Q: What does PBEsol give for the Mn_Sc substitutional defect in the Σ11(113)[1-10] STGB of AuCu3-type Al3Sc (one solute per 1.11 nm² of boundary area) (remark: not checked against measurements)?
A: The change in Griffith work of interfacial separation per solute atom (Rice-Wang, negative if embrittling), solute at the energetically preferred site on either fracture surface is 0.05 eV.

Q: What does HSE06 give for the nitrogen–nitrogen complex (N_{O}–N_{O}) in periclase (MgO) (charge -1, spin 1/2, about D2h symmetry, nucleus: Mg with 2 N at 2.09 to 2.10 Å and 4 O at 2.11 to 2.16 Å, 2.09 Å from the atom with the most spin, mean of 2 alike)?
A: The C_Q(²⁵Mg) is 7.23 MHz, the η is 0.43, the net unpaired spin inside the atomic Voronoi polyhedron is -0.001 electrons, the s-projected spin magnetization within the atom's PAW sphere is -0.004 electrons, the integrated p spin density inside the atomic PAW sphere is 0.001 electrons and the d-orbital spin population in the atom's PAW sphere is 0.003 electrons.

Task: estimate the result of a mean-field microkinetic model on r2SCAN+rVV10//rev-vdW-DF2 (worse than guessing on published processes) for thermal ALD of W on W(110) from WOF4, then N2H4 (doses: 10 Pa for 2 s then 100 Pa for 10 s, with 5 s purges) (remark: this model missed its lab check; saturation is unsure, as dense layers rebuild the surface; no growth of W; that may be false, as this functional puts deposition too far uphill).
Answer: net number of W atoms deposited per unit area per cycle at 400 °C 0.00 atoms/nm²

Q: What does r2SCAN ΔSCF on r2SCAN+rVV10 geometries give for a Zr atom (in C4H12N2Zr; bonded to 2 N, and to 4 O of the surface) of the adsorbed product of the step O-H* + O-Zr(NMe2)3* → (O)2Zr(NMe2)2* + HNMe2 (earlier: Zr(NMe2)4 binds at O-H and loses NMe2 as HNMe2) on hydroxylated monoclinic ZrO2(-111), with 4.5 bridging OH per nm² (coverage 0.75 per nm²) (remark: its lab check passed, but had no case like this; its calibration, in a metal, may not carry over; the product may have lower forms; less sure for a transition metal in a compound)?
A: The E_B(Zr 3d5/2) (adsorbate-free surface E_vac = 0, calibrated to one experimental line) is 185.16 eV.

Q: What does r2SCAN+rVV10 give for a free-standing fluorite (Fm-3m) CeO2(111) slab with 6 cation layers (1×2 cell, bare, 2 Y on Ce sites and 1 O vacancy per 102 Å² cell, dopants in the outermost cation layer) (remark: this method missed its lab check)?
A: The energy of segregation from the film centre (negative if exothermic) is -0.069 eV per Y.

Task: estimate the r2SCAN result for an O atom (bonded to 1 In and 3 Zn; 3.78 Å from the defect) at an O vacancy (charge +2; the missing O was bonded to 4 Zn; nearest metals Zn at 2.0 Å, Zn at 2.1 Å, Zn at 2.3 Å, Zn at 2.5 Å and Zn at 3.5 Å) in a-InZnO (In:Zn = 1:2) (remark: such values missed their lab check; a learned potential made the glass; includes a lasting rearrangement of the glass).
Answer: electric quadrupole coupling constant C_Q of the O-17 nucleus -3.04 MHz and quadrupole asymmetry parameter η 0.74

Q: What does rev-vdW-DF2 give for solid Ti(C10H18N2P)3 (C10H18N2P has SMILES CC(C)(C)c1n[n-]c(C(C)(C)C)p1) (ordered representation of a disordered molecular crystal, in space group P-1, primitive cell containing 2 formula units)?
A: The ρ_calc is 1.154 g/cc.

Task: estimate the LAK with a full core hole on r2SCAN geometries result for an O atom (neighbours Ga at 1.80 Å (which has 4 O), In at 2.18 Å (6 O), In at 2.19 Å (6 O)) in a-InGaZnO (In:Ga:Zn = 5:1:3) (no defects, quench #6, broadening = 1 eV, energy calibrated to expt. ZnO peak) (remark: such values missed their lab check; a learned potential made the glass).
Answer: O K-edge onset energy (σ = 0.25 Mb) 531.74 eV, spectral centroid E_c of the oxygen K-edge absorption in the range 528 to 548 eV 538.00 eV, O K-edge XAS peak position (1st of 3 peaks) 534.4 eV, O K-edge absorption peak energy (2nd of 3 peaks) 537.7 eV and O K-edge absorption peak energy (3rd of 3 peaks) 544.0 eV

Task: estimate the harmonic transition-state theory on optB88-vdW//rev-vdW-DF2 result for CH3CH(CH3)CH3* → CH3C(CH3)CH3* + H* on the Al-terminated NiAl(100) surface (remark: the same calculation in rev-vdW-DF2 missed its lab check on barriers).
Answer: log10(k_1/s⁻¹), forward step, T = 200 °C 0.1, log10(k_1/s⁻¹), forward step, T = 300 °C 2.2, log10(k_1/s⁻¹), forward step, T = 400 °C 3.7, log10 of the backward rate constant in site⁻¹ s⁻¹ at 300 °C and unit coverages -1.9 and log10 of the reaction probability per gas-surface collision at 300 °C -9.2

Q: What does r2SCAN with HSE06 band edges give for a platinum-for-lithium substitution (Pt_{Li}) in ferroelectric LiTaO3 (remark: a further charge may be stable)?
A: The lowest stable charge state is -1 e.

Task: estimate the r2SCAN result for a Ga atom (bonded to 5 O; 2.82 Å from the defect) at interstitial H (charge -1; as a hydroxyl; nearest metals Ga at 2.2 Å, In at 2.6 Å, Ga at 2.8 Å, Ga at 2.8 Å and Ga at 3.1 Å) in a-InGaO (In:Ga = 1:5) (remark: such values missed their lab check; a learned potential made the glass; metals trap two of the electrons, and in HSE06 such forms are almost never as stable as charge +1; includes a lasting rearrangement of the glass).
Answer: ⁷¹Ga NMR quadrupolar coupling parameter C_Q 30.5 MHz and quadrupole asymmetry parameter η 0.31

Q: What does r2SCAN give for Mg on Al's site next to Si on Al's site in wurtzite AlN (P63mc) (charge 0) (remark: such values missed their lab check)?
A: The N 1s BE(defective) − BE(pristine), initial state only, single atom, higher-valued of 2 kinds of site at 3.4 Å from the defect centre is 0.04 eV.

Q: What does LDA give for layered hexagonal (held flat) ZnO with Li on 8.33% of the cation sites and Al on 8.33% of the cation sites (stress-free, one quasi-random Zn40Li4Al4O48 cell) (remark: not checked against measurements)?
A: The unit-cell edge length a is 3.350 Å and the lattice constant c is 4.364 Å.

Q: What does DD-RSH-CAM give for a lithium-for-lanthanum substitution (Li_{La}) in rhombohedral LaAlO3 (remark: r2SCAN misplaces the host's 4f levels; a charge may not be stable; the host's gap may be too wide)?
A: The transition level ε(0/−) measured from the VBM is 1.43 eV, the transition level ε(0/−) measured down from the CBM is 4.99 eV, the transition level ε(−/2−) measured from the VBM is 1.58 eV and the transition level ε(−/2−) measured down from the CBM is 4.83 eV.

Q: What does ωB97X-D3(BJ) give for the gas-phase ligand exchange Rh(EtCp)(CO)2 + AlCl3 → RhCl(CO)2 + Al(EtCp)Cl2?
A: The length of the newly formed Rh–Cl bond in the first product is 2.24 Å, the MBO of the newly formed Rh–Cl bond in product 1 is 0.84, the Hirshfeld atomic charge of rhodium in product 1 is 0.27 e, the new Al–C bond length in the second product is 2.18 Å, the BO_Mayer(Al–C) of the new bond in product 2 is 2.16 and the partial atomic charge of aluminum in the second product (Hirshfeld method) is 0.45 e.

Task: estimate the PBEsol on r2SCAN geometries result for Sc migration by the vacancy mechanism in Rh (Fm-3m) (on Rh's site, paired with a vacancy of Rh) (remark: not checked against measurements).
Answer: migration energy for three-dimensional diffusion 1.98 eV, energy of the highest solute–vacancy exchange transition state above the lowest-energy solute–vacancy pair 0.68 eV and E_b(solute–vacancy), with E_b > 0 for attraction 0.16 eV

Q: What does r2SCAN molecular dynamics give for the recoil ejection of GeCl from the surface of H-capped Si0.5Ge0.5(100)-(2×1) surface (one H per dimer atom) in which 6.5 H per nm² have been exchanged for Cl (GeCl given a 7.012 eV kick as a whole normal to and out of the surface, 2 Ge-Ge and 1 Ge-Si bonds to the surface, Ge lying 2.05 Å below the top atom, 1.22 nm² lateral cell, 0 K, one MD run)?
A: The peak restoring force on the GeCl group is 3.82 eV/Å, the height gain of the GeCl at peak restoring force is 1.12 Å, the polar emission angle of GeCl on clearing the surface is 28 °, the lateral kinetic energy of GeCl as it clears the surface is 0.14 eV, the rovibrational kinetic energy of GeCl as it clears the surface is 0.14 eV and the substrate kinetic energy as GeCl escapes from the surface is 0.83 eV.

Q: What does r2SCAN give for wurtzite Zn0.67Mg0.33O with Ga on 4.17% of the cation sites and compensating vacancies on 2.08% of the cation sites (stress-free, one quasi-random Zn29Mg16Ga2O48 cell) (remark: not checked against measurements)?
A: The unit-cell edge length a is 3.249 Å and the lattice constant c is 5.165 Å.

Task: estimate the r2SCAN+rVV10 result for a (001)-oriented ferroelectric PbZr0.5Ti0.5O3 film (P4mm) sandwiched between short-circuited iridium-terminated IrAl(001) electrodes (17 cation planes thick, ending in (Zr,Ti)O2, ordered alloy, CsCl-type IrAl strained to fit the film, abrupt single-domain model) (remark: not checked against measurements; the electrode is strained by up to 5.7%; carriers spilled into the film in r2SCAN+rVV10, so barriers and fields reflect a pinned band edge, not the interface).
Answer: fraction of the bulk out-of-plane polarization retained at the center of the film 88 %

Q: What does HSE06 on r2SCAN geometries give for an O atom (bonded to 1 Ga and 3 Zn; 3.90 Å from the defect) at interstitial H (charge -1; as a hydroxyl; nearest metals Zn at 2.5 Å, Ga at 2.5 Å, Zn at 2.6 Å, Zn at 2.7 Å and Zn at 3.0 Å) in a-GaZnO (Ga:Zn = 1:2) (remark: such values missed their lab check; a learned potential made the glass; metals trap two of the electrons, and in HSE06 such forms are almost never as stable as charge +1; includes a lasting rearrangement of the glass)?
A: The electric quadrupole coupling constant C_Q of the O-17 nucleus is 3.43 MHz.

Q: What does HSE06+D3(BJ)//r2SCAN+rVV10 give for a single tin adatom on 4H-SiC(0001) bearing one H on each top Si atom (before reaction with the surface) (remark: the same calculation in r2SCAN+rVV10 missed its lab check)?
A: The E_bind vs. free atom (> 0 if bound) is 0.65 eV.

Task: estimate the HSE06+rVV10 on r2SCAN+rVV10 geometries result for one Y atom on free-standing monolayer 1T-SnS2 with one S vacancy in the upper face (remark: the same calculation in r2SCAN+rVV10 missed its lab check; a lower state that displaces an atom of the sheet isn't counted).
Answer: depth of the deepest binding site below the free-atom energy (positive if bound) 7.01 eV and relative energy of the deepest site (zero: adatom on pristine sheet) -1.17 eV

Q: What does PBEsol give for the band of the antisymmetric deformation of CH3 bonded to Si (6 modes per cell) at the reacting site after the step SiMe3(NMe2) → SiMe3* + NMe2* on fully dehydroxylated α-quartz SiO2(0001) (siloxane-terminated) (computational cell 1.4 nm² in area) (remark: such values missed their lab check in r2SCAN+rVV10; the product may have lower forms)?
A: The harmonic band position averaged over modes with intensities as weights is 1383 1/cm.

Task: estimate the binary-encounter-Bethe (BEB) theory on G0W0 levels//ωB97X-D3(BJ) result for gaseous LaOF (name: fluorooxolanthanum) (remark: not checked against measurements).
Answer: Maxwellian-averaged ionization rate coefficient at an electron temperature of 2 eV 4.9e-16 m³/s, Maxwellian-averaged ionization rate coefficient at an electron temperature of 3 eV 3.1e-15 m³/s, Maxwellian-averaged ionization rate coefficient at an electron temperature of 5 eV 1.6e-14 m³/s and Maxwellian-averaged ionization rate coefficient at an electron temperature of 10 eV 7.1e-14 m³/s